| Crystal | Space group | Method | Result |
|---|---|---|---|
| La9B3C6Br5 | Pmmn | r2SCAN | Bader volume averaged over La sites 23.3 Å3; Bader volume averaged over B sites 7.9 Å3; Bader volume averaged over C sites 18.2 Å3; Bader volume averaged over Br sites 34.5 Å3 |
| monoclinic La3AgSn | C2/m, #12 | r2SCAN | Bader volume averaged over La sites 28.5 Å3; Bader volume averaged over Ag sites 30.7 Å3; Bader volume averaged over Sn sites 39.7 Å3 |
| orthorhombic CaIrIn3Ga | Pmma, #51 | r2SCAN | Bader volume averaged over Ca sites 15.2 Å3; Bader volume averaged over Ir sites 24.2 Å3; Bader volume averaged over In sites 24.1 Å3; Bader volume averaged over Ga sites 21.1 Å3 |
| hexagonal YNiP | P63/mmc, #194 | r2SCAN | Bader volume averaged over Y sites 14.4 Å3; Bader volume averaged over Ni sites 15.3 Å3; Bader volume averaged over P sites 20.8 Å3 |
| rhombohedral Mn4Co8GaSi3 | R-3m, #166 | r2SCAN | Bader volume averaged over Mn sites 9.6 Å3; Bader volume averaged over Co sites 11.4 Å3; Bader volume averaged over Ga sites 11.4 Å3; Bader volume averaged over Si sites 11.6 Å3 |
| monoclinic C5H7NO5S | P21/c, #14 | r²SCAN+rVV10 | Bader volume averaged over C sites 7.7 Å3; Bader volume averaged over H sites 6.0 Å3; Bader volume averaged over O sites 17.0 Å3; Bader volume averaged over N sites 10.0 Å3; Bader volume averaged over S sites 5.8 Å3 |
| monoclinic C16H12CdO5 | P2/c, #13 | r²SCAN+rVV10 | Bader volume averaged over Cd sites 15.1 Å3; Bader volume averaged over H sites 5.5 Å3; Bader volume averaged over C sites 10.1 Å3; Bader volume averaged over O sites 16.8 Å3 |
| monoclinic BaYCuTe3 | P21/m, #11 | r²SCAN+rVV10 | Bader volume averaged over Ba sites 28.2 Å3; Bader volume averaged over Y sites 16.2 Å3; Bader volume averaged over Cu sites 15.7 Å3; Bader volume averaged over Te sites 43.9 Å3 |
| monoclinic SrAlTaO5 | C2/c, #15 | r2SCAN | Bader volume averaged over Sr sites 16.8 Å3; Bader volume averaged over Al sites 3.6 Å3; Bader volume averaged over Ta sites 8.8 Å3; Bader volume averaged over O sites 15.4 Å3 |
| hexagonal Nd12Re5C15 | P-62m, #189 | r2SCAN | Bader volume averaged over Nd sites 19.3 Å3; Bader volume averaged over Re sites 21.6 Å3; Bader volume averaged over C sites 14.7 Å3 |
| tetragonal Fe4CoRh3 | P4/mmm, #123 | r2SCAN | Bader volume averaged over Fe sites 10.5 Å3; Bader volume averaged over Co sites 12.2 Å3; Bader volume averaged over Rh sites 16.4 Å3 |
| hexagonal HfTiAsP | P-6m2, #187 | r2SCAN | Bader volume averaged over Hf sites 13.4 Å3; Bader volume averaged over Ti sites 10.1 Å3; Bader volume averaged over As sites 24.5 Å3; Bader volume averaged over P sites 22.0 Å3 |
| orthorhombic TiRu6Si5 | Cmmm, #65 | r2SCAN | Bader volume averaged over Ti sites 8.3 Å3; Bader volume averaged over Ru sites 15.5 Å3; Bader volume averaged over Si sites 10.1 Å3 |
| Ni15CuZn4 | P4/mmm | r2SCAN | Bader volume averaged over Ni sites 11.1 Å3; Bader volume averaged over Cu sites 10.5 Å3; Bader volume averaged over Zn sites 10.4 Å3 |
| Nb10C7 | C2/m | r2SCAN | Bader volume averaged over Nb sites 14.0 Å3; Bader volume averaged over C sites 11.6 Å3 |
| monoclinic BaCaSiS4 | P21/m, #11 | r²SCAN+rVV10 | Bader volume averaged over Ba sites 26.6 Å3; Bader volume averaged over Ca sites 13.7 Å3; Bader volume averaged over Si sites 5.3 Å3; Bader volume averaged over S sites 31.4 Å3 |
| orthorhombic SrAc3Fe4O12 | Amm2, #38 | r²SCAN+U | Bader volume averaged over Sr sites 15.9 Å3; Bader volume averaged over Fe sites 7.1 Å3; Bader volume averaged over Ac sites 19.7 Å3; Bader volume averaged over O sites 12.1 Å3 |
| orthorhombic Co5NiPt6 | Immm, #71 | r2SCAN | Bader volume averaged over Co sites 10.0 Å3; Bader volume averaged over Ni sites 10.2 Å3; Bader volume averaged over Pt sites 16.7 Å3 |
| triclinic KYb(SO4)2 | P-1, #2 | r2SCAN | Bader volume averaged over K sites 19.4 Å3; Bader volume averaged over Yb sites 12.0 Å3; Bader volume averaged over S sites 3.3 Å3; Bader volume averaged over O sites 14.8 Å3 |
| tetragonal Fe2RhCu | P4/mmm, #123 | r2SCAN | Bader volume averaged over Fe sites 11.0 Å3; Bader volume averaged over Rh sites 16.4 Å3; Bader volume averaged over Cu sites 11.7 Å3 |
| CePu4O10 | I4/mmm | r²SCAN+U | Bader volume averaged over Ce sites 14.9 Å3; Bader volume averaged over Pu sites 15.2 Å3; Bader volume averaged over O sites 12.3 Å3 |
| triclinic PbCdAs2O7 | P-1, #2 | r2SCAN | Bader volume averaged over Pb sites 21.5 Å3; Bader volume averaged over Cd sites 14.4 Å3; Bader volume averaged over As sites 7.7 Å3; Bader volume averaged over O sites 14.6 Å3 |
| orthorhombic barium hydroxide iodide | Pnma, #62 | r²SCAN+rVV10 | Bader volume averaged over Ba sites 26.9 Å3; Bader volume averaged over O sites 17.8 Å3; Bader volume averaged over H sites 3.4 Å3; Bader volume averaged over I sites 50.2 Å3 |
| half-Heusler MgCuBi | - | r2SCAN | Bader volume averaged over Mg sites 7.0 Å3; Bader volume averaged over Cu sites 20.6 Å3; Bader volume averaged over Bi sites 36.7 Å3 |
| triclinic cupric tungstate | - | r2SCAN | Bader volume averaged over Cu sites 9.2 Å3; Bader volume averaged over W sites 9.0 Å3; Bader volume averaged over O sites 12.1 Å3 |
| tetragonal CaIr2Al2 | P4/mbm, #127 | r2SCAN | Bader volume averaged over Ca sites 12.1 Å3; Bader volume averaged over Ir sites 28.2 Å3; Bader volume averaged over Al sites 5.9 Å3 |
| orthorhombic Pt2TiSn | Cmcm, #63 | r2SCAN | Bader volume averaged over Pt sites 21.3 Å3; Bader volume averaged over Ti sites 9.4 Å3; Bader volume averaged over Sn sites 18.0 Å3 |
| orthorhombic CrAu14Sn | Amm2, #38 | r2SCAN | Bader volume averaged over Cr sites 11.8 Å3; Bader volume averaged over Au sites 18.2 Å3; Bader volume averaged over Sn sites 17.2 Å3 |
| tetragonal YPt4Ga2 | P42/mnm, #136 | r2SCAN | Bader volume averaged over Y sites 15.2 Å3; Bader volume averaged over Pt sites 20.1 Å3; Bader volume averaged over Ga sites 12.0 Å3 |
| BaCu2Al3 | P6/mmm | r2SCAN | Bader volume averaged over Ba sites 24.5 Å3; Bader volume averaged over Cu sites 20.1 Å3; Bader volume averaged over Al sites 16.8 Å3 |
| triclinic MnPd4Au2 | P1, #1 | r2SCAN | Bader volume averaged over Mn sites 11.1 Å3; Bader volume averaged over Pd sites 15.8 Å3; Bader volume averaged over Au sites 17.7 Å3 |
| tetragonal Ni6In2C | P4/mmm, #123 | r2SCAN | Bader volume averaged over Ni sites 11.6 Å3; Bader volume averaged over In sites 14.9 Å3; Bader volume averaged over C sites 8.0 Å3 |